Computed values

compound  symmetry  functional  ⟨V_Bader⟩(K) [Å3]  ⟨V_Bader⟩(Sn) [Å3]  ⟨V_Bader⟩(F) [Å3]
tetragonal potassium hexafluorostannate(IV)  P4₂/mnm, no. 136  DFT-r2SCAN  20.2  9.3  18.0